Simulation summary

At the DFT (PBE) level, the Co-Cu-Al compound CoCu₂Al (R3m) shows a Fermi velocity averaged over the Fermi surface of 3.292 10⁵ m/s, a near-E_F spin polarization of -42.55 %, a highest spin moment of any atom of 1.157 μ_B, an isotropically averaged Drude plasma energy of 5.132 eV, an intraband plasma frequency ω_p (E ∥ ab) of 5.068 eV and a c-axis Drude plasma frequency of 5.257 eV.
According to WC, the Ni-Ag compound NiAg₃ (P4/mmm) (-1% uniaxial strain along [110]) has a Fermi velocity averaged over the Fermi surface of 5.408 10⁵ m/s.